First-principles data

GeAsSe, sheet; PBE+D3(BJ); ionization potential 5.64 eV
Pt1 Se2, sheet; HSE06; ionization potential 6.23 eV
WSSe (P-3m1), sheet, 4 layers; r2SCAN+rVV10; ionization potential 5.87 eV
O4 Ti1 Zr1(100) surface (C2/m, No. 12), 6.1 Å thin film; PBEsol; ionization potential 7.68 eV
Mo2 S6 W1 (Cm, No. 8), sheet, 2 layers thick; LDA (remark: doubtful); ionization potential 5.57 eV
cubic SrF₂(311) surface (Fm3̄m, No. 225), 8.8 Å thin film; PBE; ionization potential 6.54 eV [experiment: SrF2 (Fm-3m): ionisation energy 10.96 eV (printed as work function, Fermi energy plus half the gap)]
InN (F-43m), (110) surface, 3.5 Å film; PBEsol; ionization potential 5.51 eV
SrCaPCl (P4/mmm), (110) surface, 6.1 Å film; PBEsol; ionization potential 3.60 eV